DFT results

With DFT (r2SCAN), we obtain for Li3Y(BO3)2 in P21/c a F_vib including zero-point energy at 50 K of 96 meV atom⁻¹, a F_vib including zero-point energy at 100 K of 96 meV atom⁻¹, a F_vib including zero-point energy at 200 K of 90 meV atom⁻¹, a F_vib including zero-point energy at 298 K of 78 meV atom⁻¹, a F_vib including zero-point energy at 600 K of 13 meV atom⁻¹ and a F_vib including zero-point energy at 1000 K of -126 meV atom⁻¹.